| formula | symmetry | theory | result |
|---|---|---|---|
| monoclinic CH₇N₇O₄ | Pc, monoclinic | r2SCAN+rVV10 | carbon 2p occupation number per atom 1.8; occupied C 2p band centre relative to the VBM -6.34 eV; hydrogen 1s occupation number per atom 0.5; occupied H 1s band centre relative to the VBM -7.56 eV; oxygen 2p occupation number per atom 4.4; occupied O 2p band centre relative to the VBM -3.64 eV |
| tetragonal SrPt₂Ge₂ | P4/nmm, tetragonal | r2SCAN meta-GGA | Sr-4d N(EF) per eV per Sr atom 0.37; Pt-5d N(EF) per eV per Pt atom 0.31; Ge-4s N(EF) per eV per Ge atom 0.052; Ge-4p N(EF) per eV per Ge atom 0.40 |
| monoclinic LaYPd₂ | P2₁/m, monoclinic | r2SCAN meta-GGA | shortest La–Pd bond length 2.95 angstrom; shortest Y–Pd bond length 2.96 angstrom |
| monoclinic Ca₃Co₂Si₄O₁₄ | Cm, monoclinic | r2SCAN+U | hull distance 81 meV/atom; mass density 3.09 g/cm3 |
| monoclinic SnNbF₆ | C2/m, monoclinic | r2SCAN meta-GGA | cell volume per atom 18.9 Å^3/atom |
| monoclinic IrTe₅ | C2/m, monoclinic | r2SCAN+rVV10 | Bader volume averaged over Ir sites 20.7 Å3; Bader volume averaged over Te sites 29.7 Å3 |
| Li2Co3F8 | C2/m | HSE06 hybrid DFT | computed minimum direct band gap 4.76 eV |
| LiLu(CN2)2 | Pbcn | r2SCAN meta-GGA | electron effective mass along the a axis 1.0 m_e; me*[010] 1.5 m_e; electron effective mass me* along the c direction 1.9 m_e |
| monoclinic Tl₃Sc₂CrSe₆ | C2/m, monoclinic | r2SCAN+rVV10 | cell volume per atom 24.8 Å^3/atom |
| tetragonal SrCaMnTiO₆ | P4mm, tetragonal | r2SCAN+U shifted to the HSE06 gap | index of refraction at 589 nm for light polarized perpendicular to the c-axis 2.62; refractive index at 589 nm for light polarized along c 2.46 |
| orthorhombic NbCoNiRh | Pmmm, orthorhombic | r2SCAN meta-GGA | magnitude of e²qQ/h at the Co site 34.0 MHz; highest NQR transition frequency for Co 7.07 MHz; zz component of the Ni electric-field-gradient tensor in its principal axis system 1.73 ×10²¹ V/m²; EFG asymmetry (Ni) 0.52; magnitude of e²qQ/h at the Ni site 6.77 MHz; highest NQR transition frequency for Ni 3.53 MHz |
| Eu3Cu8Sn4 | P63mc | r2SCAN meta-GGA | average net Bader charge per Eu atom 1.27 e; average net Bader charge per Cu atom -0.25 e; average net Bader charge per Sn atom -0.46 e |
| tetragonal Ba₂InGe₂ | P4/mbm, tetragonal | r2SCAN meta-GGA | barium 5p occupation number per atom 6.0; occupied Ba 5p band center relative to the Fermi level -13.49 eV; indium 5s occupation number per atom 1.4; occupied In 5s band center relative to the Fermi level -4.96 eV; indium 5p occupation number per atom 2.3; occupied In 5p band center relative to the Fermi level -1.86 eV |
| Ir2PdZn8 | Immm | r2SCAN meta-GGA | D(EF) 0.28 per eV per atom |
| cubic PdAu₇ | Fm-3m, cubic | r2SCAN meta-GGA | ε1 at 633 nm -9.2; imaginary part of the dielectric function at 633 nm 9.2 |
| γ-CuBe | - | r2SCAN meta-GGA | Cu-3d N(EF) per eV per Cu atom 0.11 |